Calculated properties

compound  space group  system  measured  theory  remark  E$_{vac}$ − E$_{CBM}$ [eV]
In3AsSSe2  Pmn21  (100) surface, 8.2 Å film  -  hybrid DFT (HSE06)  -  4.21
TeSe$_{2}$  -  2D sheet  -  PBEsol+D3  -  5.26
Cu$_{2}$HgSiS$_{3}$Se  Cm, no. 8  (0 1 0) surface plane, 11.6 Å film  -  hybrid DFT (HSE06)  -  4.46
Zn2GaPN4  I-4  (100) surface, 11.1 Å film  -  HSEsol  -  5.04
KInSbH  R3m, no. 160  (11$\bar{2}$0) surface plane, 9.1 Å film  -  r2SCAN+D3(BJ)  -  2.74
ordered CdS$_{0.5}$Te$_{0.5}$  R3m, no. 160  (11$\bar{2}$0) surface plane, 4.4 Å film  -  WC  -  3.47
FrTlCl3  -  (110) film, about 8 Å thick, with I for the outermost Cl  -  HSEsol  -  4.75
calcium iridate  R$\bar{3}$, no. 148  (0001) surface plane, 9.7 Å film  -  DFT (r2SCAN)  -  4.89
Ca$_{2}$CdAs$_{2}$  Cmc2$_{1}$, no. 36  (0 1 0) surface plane, 16.2 Å film  -  HSEsol  -  2.44
baria  P6$_{3}$/mmc, no. 194  (10$\bar{1}$0) surface plane, 7.8 Å film  BaO (Fm-3m): electron affinity 0.6 eV (approximate, oxide cathode, photoemission and absorption thresholds)  DFT-PBEsol  -  1.10
Cs2MoOF5  -  (100) film, about 10 Å thick ({110} on the underlying cubic axes)  -  vdW-DF-cx  -  3.44
ordered Mg$_{0.5}$Zn$_{0.5}$Se  Pmn2$_{1}$, no. 31  (1 0 0) surface plane, 6.1 Å film  -  vdW-DF-cx  -  3.30
CsAlSe2  C2/c  (100) surface, 10.6 Å film  -  PBEsol+D3  -  2.02
Y2Se3  Fddd  (001) surface, 6.0 Å film  -  HISS  -  2.81
Th$_{2}$S$_{2}$SeH$_{2}$  -  $\mathrm{Ce_{Th}}$ center in a sheet, 25% Ce  -  HISS  doubtful  5.93
ordered Sc$_{0.5}$Al$_{0.5}$N  P4/nmm, no. 129  (1 1 0) surface plane, 10.8 Å film  -  r2SCAN+rVV10  -  2.70